First-principles data

B2GP-PLYP-D3(BJ)//ωB97X-D3(BJ) predicts that gaseous Mo(OAc)2⁻ (sextet, anion of: bis(acetato)molybdenum) (remark: the doublet is spin-contaminated, so the true gap may differ much; a ground state's spin is unsure) has an Eel(doublet) − Eel(sextet) of 0.58 eV.
PBE0-D3(BJ)//ωB97X-D3(BJ) predicts that gaseous Mo(C4H6)⁻ (sextet, anion of: (butadiene)molybdenum) (remark: the doublet is spin-contaminated, so the true gap may differ much; a ground state's spin is unsure) has an Eel(doublet) − Eel(sextet) of 0.15 eV.
B2GP-PLYP-D3(BJ)//ωB97X-D3(BJ) gives gaseous MoCp (name: (cyclopentadienyl)molybdenum) an Eel(doublet) − Eel(sextet) of 0.15 eV and an electronic energy difference E(quartet) − E(sextet) of 0.17 eV.
r2SCAN-D4//ωB97X-D3(BJ) gives gaseous WCp(CO) (name: carbonyl(cyclopentadienyl)tungsten) (remark: a ground state's spin is unsure) an Eel(doublet) − Eel(sextet) of 0.08 eV and an electronic energy difference E(quartet) − E(sextet) of 0.32 eV.